Crystal  Space group  System  Method  Result
cubic FeCoZnSi  F4̄3m  pressure: 6 GPa  DFT (PBE)  a-axis lattice constant 5.714 Å; volumetric mass density 7.415 g/cm^3; nearest-neighbor distance averaged over all atoms 2.474 Å; d_min(Co–first shell) 2.474 Å; distance from Co to its farthest first-shell neighbor 2.474 Å; volume change -3.694 %
trigonal Na₁₁Ag₃Fe₂O₉  P3  -  r2SCAN meta-GGA  maximum site-projected spin moment 3.960 Bohr magnetons
Li2BiNbO6  R-3  +1% biaxial strain in the (0001) plane, other dimensions held  PET-MAD-S 1.6 (machine-learned potential)  strain energy 1.998 meV atom⁻¹; average in-plane stress (tensile positive) 2.823 GPa
TiHfSiGe  Pmmm  -  DFT (PBE)  mean atomic volume 17.1 Å3/atom